First-principles data

When rhombohedral LiBiMg₄Te₃ (space group R3m) is calculated with r2SCAN+rVV10, the formation energy is -0.81 eV per atom.

We ran PBEsol on Li2Ni2B (space group P4/mbm) and found that its formation energy is -0.19 eV per atom.